Computed values

Task: estimate the DFT (r2SCAN) result for an O atom (bonded to 3 In and 1 Zn at 1.91 to 2.52 Å) in amorphous InGaZnO4 of low density (5.53 g/cm³) (defect-free, quenched sample 6) (remark: such values missed their lab check; a learned potential made the glass).
Answer: nuclear quadrupole coupling constant C_Q of ¹⁷O 3.83 MHz and asymmetry parameter of the nuclear quadrupole interaction 0.24